Simulation summary

With HSE06 (partly with r2SCAN force constants) + T-matrix and Boltzmann transport, we obtain for vanadium on the carbon site in 4H-SiC (4H polytype, quasi-cubic (k) C site, neutral, 3 unpaired electrons, V relaxed off the site, like an interstitial beside a vacancy, 1e20 defects/cm³, averaged over directions) (remark: the same calculation in r2SCAN missed its lab check; leaves out scattering by the defect's spin or reorientation; from a small supercell, whose images affect the defect strongly) a phonon thermal conductivity kph at room temperature for a Casimir length of 20 nm of 21.6 W/(m·K), a phonon thermal conductivity kph at room temperature for a Casimir length of 100 nm of 41.3 W/(m·K) and a phonon thermal conductivity kph at room temperature for a Casimir length of 1000 nm of 76.9 W/(m·K).